The (100) surface of BaTe₃ [P4̄2₁m, No. 113] (4.0 Å film) was studied in PBEsol, where its mean distance to the nearest neighbour equals 3.132 Å, its distance between the film's outermost nuclei equals 2.821 Å and its shortest distance between two atoms equals 3.031 Å.

Sn₂Si₆Ge₅C₃ [C2, No. 5] was studied in MACE-MPA-0 (machine-learned potential) (remark: doubtful: it relaxed to a cell whose proportions differ from the given one's by over 8%), where its formation energy equals 0.35 eV/atom.